Task: estimate the r²SCAN+U result for MnV(PO4)2F2 (P-1, triclinic) (600 K).
Answer: median phonon group velocity (heat-carrying modes, minimum-κ direction) 1.9 km s⁻¹ and median τph (heat carriers, lowest-κ direction) 2.4 ps

Task: estimate the r²SCAN result for α-samarium(III) sulfide (Pnma, orthorhombic).
Answer: ε∞ 7.27, ionic part of the relative permittivity 11.2, index of refraction (n) 2.70, double refraction 0.043, R (below Eg) 0.211 and electronic polarisability 18.5 Å³ per formula unit

Task: estimate the r²SCAN result for Gd3Bi5O12 (I-43m, cubic).
Answer: specific heat at constant volume at 298 K 0.243 kJ/(kg K)

Task: estimate the HSE06 + SOC result for free holes in LiGeBO4 (I-4, tetragonal).
Answer: S (900 K, doping 1e+18 cm⁻³) 915 uV/K, S (900 K, doping 1e+19 cm⁻³) 716 uV/K, S (900 K, doping 1e+20 cm⁻³) 518 uV/K and S (900 K, doping 1e+21 cm⁻³) 319 uV/K

Task: estimate the r²SCAN result for sodium strontium orthoborate (P21/c, monoclinic).
Answer: frequency of the strongest IR mode 1260 cm^-1, integrated molar absorption coefficient of the strongest IR band 960 km/mol, total intensity of the IR-active modes 3074 km/mol and maximum polar-mode LO frequency ωLO 1365 cm^-1

Task: estimate the r²SCAN result for the Ru 3d core level of Ru2B3 (P63/mmc) (reference: ruthenium, in space group 194).
Answer: binding energy relative to the Fermi level 280.62 eV, core-level shift 0.62 eV, core-level shift in the initial-state approximation 0.33 eV and final-state part of the XPS binding energy shift 0.28 eV

Q: What does r²SCAN give for Zn2SnSiN4 (Pmn21, orthorhombic)?
A: The minimum Si–N interatomic distance is 1.74 angstrom, the minimum Zn–N interatomic distance is 2.02 angstrom and the minimum Sn–N interatomic distance is 2.05 angstrom.

Q: What does r²SCAN+rVV10 give for Rb2MnSe2 (Ibam) (at 300 K)?
A: The cubic-to-harmonic force ratio in percent at classical thermal displacements is 26, the percentage of the inverse lifetime of heat-carrying phonons due to four-phonon collisions is 13 and the wave-like tunneling share of κL in percent is 11.